Computed values

formation of cyclo[C(CHC)CHCHCHCH]* and H* from cyclo[C(CHCH)CHCHCHCH]* on the Mo(110) facet
functional: harmonic transition-state theory on optB88-vdW//rev-vdW-DF2
remark: the same calculation in rev-vdW-DF2 missed its lab check on barriers
log10 kf(200 °C) in s⁻¹: 7.5
log10 kf(300 °C) in s⁻¹: 8.5
log10 kf(400 °C) in s⁻¹: 9.2
log10 of the reverse rate constant in s⁻¹ at 300 °C, per site at unit coverages: 5.6

reaction between adsorbed Al(CH3CH(CH2)CH3)3F and adsorbed IrF5 that produces adsorbed Al(CH3CH(CH2)CH3)2F and adsorbed Ir(CH3CH(CH2)CH3)F5 on IrAl(110) terminated by aluminum and iridium
functional: harmonic transition-state theory on r²SCAN+rVV10//rev-vdW-DF2
remark: the same calculation in rev-vdW-DF2 missed its lab check on barriers; a bond is so stretched that an adsorbate may be little more than its pieces; the path may rise further; the barrier may be far too high, as the path may not begin at the reactant's lowest pose; the path may not begin at the reactant's pose; only an estimate, as no saddle converged
log10 of the forward rate constant in site⁻¹ s⁻¹ at 200 °C and unit coverages: -18.1
log10 of the forward rate constant in site⁻¹ s⁻¹ at 300 °C and unit coverages: -12.6
log10 of the forward rate constant in site⁻¹ s⁻¹ at 400 °C and unit coverages: -8.7
log10 of the reverse rate constant in s⁻¹ at 300 °C, per site at unit coverages: -22.1

formation of cyclo[CH2CH2CH2CHCH2CH2CHCH]* and H* from cyclo[CH2CH2CH2CH2CH2CH2CHCH]* on the Ir(111) facet
functional: harmonic transition-state theory on r²SCAN+rVV10//rev-vdW-DF2
remark: the same calculation in rev-vdW-DF2 missed its lab check on barriers
log10 kf(200 °C) in s⁻¹: 5.3
log10 kf(300 °C) in s⁻¹: 6.5
log10 kf(400 °C) in s⁻¹: 7.3
log10 of the reverse rate constant in s⁻¹ at 300 °C, per site at unit coverages: 4.3
log10 of the reaction probability per incident gas molecule at 300 °C: 0.0

the reaction CH2C(CH2)NCCH2* → CH2C(CH2)N* + CH2C* on Al-terminated θ-CuAl2(001)
functional: harmonic transition-state theory on r²SCAN+rVV10//rev-vdW-DF2
remark: the same calculation in rev-vdW-DF2 missed its lab check on barriers; the surface itself rearranges
log10 kf(200 °C) in s⁻¹: -1.0
log10 kf(300 °C) in s⁻¹: 1.4
log10 kf(400 °C) in s⁻¹: 3.2
log10 of the reverse rate constant in s⁻¹ at 300 °C, per site at unit coverages: -5.3

cyclo[CCCH2CHCHCCH2CH]* + O* → cyclo[CCCH2CHCHCCHCH]* + OH* on Rh(111)
functional: harmonic transition-state theory on r²SCAN+rVV10//rev-vdW-DF2
remark: the same calculation in rev-vdW-DF2 missed its lab check on barriers; the slab's lower magnetic state isn't used
log10 of the forward rate constant in site⁻¹ s⁻¹ at 200 °C and unit coverages: 1.6
log10 of the forward rate constant in site⁻¹ s⁻¹ at 300 °C and unit coverages: 3.7
log10 of the forward rate constant in site⁻¹ s⁻¹ at 400 °C and unit coverages: 5.2
log10 of the reverse rate constant in s⁻¹ at 300 °C, per site at unit coverages: 2.0

the reaction ScBr* + H* → Sc* + HBr* on Al/Sc-terminated Al3Sc(111)
functional: harmonic transition-state theory on rev-vdW-DF2
remark: this method missed its lab check on barriers; no saddle, and the path may rise further
log10 of the forward rate constant in site⁻¹ s⁻¹ at 200 °C and unit coverages: -17.9
log10 of the forward rate constant in site⁻¹ s⁻¹ at 300 °C and unit coverages: -12.3
log10 of the forward rate constant in site⁻¹ s⁻¹ at 400 °C and unit coverages: -8.3
log10 of the reverse rate constant in s⁻¹ at 300 °C, per site at unit coverages: 11.3

ligand dissociation step AlH2(Me-amd)(ad) → AlH2(ad) + Me-amd(ad) on nickel (111), Me-amd: N,N'-dimethylacetamidinate
functional: harmonic transition-state theory on r²SCAN+rVV10//rev-vdW-DF2
remark: the same calculation in rev-vdW-DF2 missed its lab check on barriers; a reactant or product has no intact minimum; further bonds break past the saddle
log10 kf(200 °C) in s⁻¹: 3.4
log10 kf(300 °C) in s⁻¹: 5.1
log10 kf(400 °C) in s⁻¹: 6.3
log10 of the reaction probability per incident gas molecule at 300 °C: 0.0

the reaction CH2NH2* → CHNH2* + H* on Si/Ti-terminated C54-TiSi2(131) (axes a < b < c)
functional: harmonic transition-state theory on rev-vdW-DF2
remark: this method missed its lab check on barriers
log10 kf(200 °C) in s⁻¹: 5.4
log10 kf(300 °C) in s⁻¹: 6.7
log10 kf(400 °C) in s⁻¹: 7.6
log10 of the reverse rate constant in s⁻¹ at 300 °C, per site at unit coverages: 6.4

cyclo[CH(SiI3)CHCHCHCH](a) → Cp(a) + SiI3(a) step on a Mo3Si(110) slab with Si termination
functional: harmonic transition-state theory on optB88-vdW//rev-vdW-DF2
remark: the same calculation in rev-vdW-DF2 missed its lab check on barriers
log10 kf(200 °C) in s⁻¹: 8.6
log10 kf(300 °C) in s⁻¹: 9.3
log10 kf(400 °C) in s⁻¹: 9.9
log10 of the reverse rate constant in s⁻¹ at 300 °C, per site at unit coverages: 3.9
log10 of the reaction probability per incident gas molecule at 300 °C: 0.0

*MoO(NH2) → *MoO + *NH2 on β-Mo2N(001) (Mo/N-terminated)
functional: harmonic transition-state theory on rev-vdW-DF2
remark: this method missed its lab check on barriers
log10 kf(200 °C) in s⁻¹: -0.9
log10 kf(300 °C) in s⁻¹: 1.5
log10 kf(400 °C) in s⁻¹: 3.3
log10 of the reverse rate constant in s⁻¹ at 300 °C, per site at unit coverages: 11.6

decomposition of adsorbed Zn(C2H5)2F to adsorbed Zn(C2H5)F and adsorbed C2H5 on the Ru(0001) surface
functional: harmonic transition-state theory on optB88-vdW//rev-vdW-DF2
remark: the same calculation in rev-vdW-DF2 missed its lab check on barriers
log10 kf(200 °C) in s⁻¹: 12.5
log10 kf(300 °C) in s⁻¹: 12.6
log10 kf(400 °C) in s⁻¹: 12.6
log10 of the reverse rate constant in s⁻¹ at 300 °C, per site at unit coverages: 7.0

cyclo[CH(SiI2)CHCHCHCH](a) → Cp(a) + SiI2(a) step on a NbSi2(10-12) slab with Si termination
functional: harmonic transition-state theory on optB88-vdW//rev-vdW-DF2
remark: the same calculation in rev-vdW-DF2 missed its lab check on barriers; a bond is so stretched that an adsorbate may be little more than its pieces; further bonds break past the saddle
log10 kf(200 °C) in s⁻¹: 3.4
log10 kf(300 °C) in s⁻¹: 5.3
log10 kf(400 °C) in s⁻¹: 6.6

the reaction chain-C6* → CCCC* + C2* on Al-terminated Al3Ti(110), chain-C6: a chain of bare carbon atoms
functional: harmonic transition-state theory on r²SCAN+rVV10//rev-vdW-DF2
remark: the same calculation in rev-vdW-DF2 missed its lab check on barriers
log10 kf(200 °C) in s⁻¹: 0.3
log10 kf(300 °C) in s⁻¹: 2.4
log10 kf(400 °C) in s⁻¹: 3.9
log10 of the reverse rate constant in s⁻¹ at 300 °C, per site at unit coverages: 7.5

Langmuir–Hinshelwood step H* + Ti(CH3CH(CH3)O)(NH)* → CH3CH(CH3)OH* + Ti(NH)* on TiN(100) (N/Ti-terminated)
functional: harmonic transition-state theory on rev-vdW-DF2
remark: this method missed its lab check on barriers; the saddle is only one stage's, and another may be higher; DFT didn't follow the whole path
log10 of the forward rate constant in site⁻¹ s⁻¹ at 200 °C and unit coverages: -9.3
log10 of the forward rate constant in site⁻¹ s⁻¹ at 300 °C and unit coverages: -5.2
log10 of the forward rate constant in site⁻¹ s⁻¹ at 400 °C and unit coverages: -2.4
log10 of the reverse rate constant in s⁻¹ at 300 °C, per site at unit coverages: 11.1

decomposition of surface-bound CH3CH(CH)NC(CH3)NCH(CH2)CH3 to surface-bound CH3CH(CH)NC(CH3)NCH(CH)CH3 and hydrogen adatom on Co(0001)
functional: harmonic transition-state theory on RPBE//rev-vdW-DF2
log10 kf(200 °C) in s⁻¹: 9.4
log10 kf(300 °C) in s⁻¹: 10.1
log10 kf(400 °C) in s⁻¹: 10.6
log10 of the reverse rate constant in s⁻¹ at 300 °C, per site at unit coverages: 7.6

elementary step SiHF3* + * → SiHF2* + F* on TaSi2(10-12) with Si termination
functional: harmonic transition-state theory on rev-vdW-DF2
remark: this method missed its lab check on barriers; a lower path, on which other bonds change too, may exist
log10 kf(200 °C) in s⁻¹: 2.8
log10 kf(300 °C) in s⁻¹: 4.4
log10 kf(400 °C) in s⁻¹: 5.4
log10 of the reverse rate constant in s⁻¹ at 300 °C, per site at unit coverages: 3.8
log10 of the reaction probability per incident gas molecule at 300 °C: -9.0